HSE06 predicts that BaO₁₄P₄Sc₂ in P-1, no. 2 has a calculated electronic band gap of 7.14 eV. r2SCAN gives KMnO₈Tc₂ in P-3m1, no. 164 a T_Curie of 162 K, a mean-field critical temperature of 265 K, a θ_CW of 265 K and a magnon bandwidth of 52 meV. r2SCAN predicts that La2Rh4GeSi3 in P-4m2 has a main component V_zz of the EFG tensor at La of 5.51 ×10²¹ V/m², an EFG asymmetry (La) of 0.19, an unsigned quadrupole coupling constant (QCC) of La of 27.4 MHz, a highest ν_NQR(La) of 5.86 MHz, a main component V_zz of the EFG tensor at Ge of -8.34 ×10²¹ V/m² and an EFG asymmetry (Ge) of 0.00. HSE06 predicts that BiCaO₆Sr₂ in P2₁/c, no. 14 has a calculated smallest direct gap of 0.19 eV. r2SCAN + spin-orbit coupling gives C₁₀H₁₆O₂ in P2₁, no. 4 a valence-band spin splitting of 1 meV and a CB spin splitting of 0.00 meV. r2SCAN predicts that SrTiSiO5 in C2/c has a C46 of 20.7 GPa. r2SCAN+rVV10 gives C4H8BNaO4 in C2/c a Pugh's ductility index (B/G) of 1.99, a longitudinal sound velocity of 3.82 km/s, a v_t of 2.09 km/s, a Debye velocity of 2.34 km/s, a Debye temperature of 339 K and a minimum phonon thermal conductivity of 1.1 W/(m·K). r2SCAN gives CaGaSn₂ in I4/mmm, no. 139 a N(E_F) with SOC of 0.43 per eV per atom. r2SCAN predicts that Ca3AuO in Pm-3m has a C11 of 97.3 GPa, a C12 of 44.0 GPa and a C44 of 38.2 GPa. r2SCAN gives BaAg5Cd in I-4m2 a Ba 5d partial density of states at the Fermi level per eV per Ba atom of 1.12, an Ag 4d partial density of states at the Fermi level per eV per Ag atom of 0.046 and a Cd 4d partial density of states at the Fermi level per eV per Cd atom of 0.014. r2SCAN+rVV10 predicts that C₄H₈AsOPS₂ in P-1, no. 2 has a Pugh's ductility index (B/G) of 1.78, a longitudinal sound velocity of 3.49 km/s, a v_t of 1.98 km/s, a Debye velocity of 2.20 km/s, a Debye temperature of 292 K and a minimum phonon thermal conductivity of 0.83 W/(m·K). r2SCAN gives AmHKO₁₀P₃ in P-1, no. 2 a mean atoms-in-molecules (AIM) basin volume for K of 21.0 Å^3, a mean atoms-in-molecules (AIM) basin volume for Am of 17.1 Å^3, a mean atoms-in-molecules (AIM) basin volume for H of 1.4 Å^3, a mean atoms-in-molecules (AIM) basin volume for P of 2.9 Å^3 and a mean atoms-in-molecules (AIM) basin volume for O of 16.4 Å^3.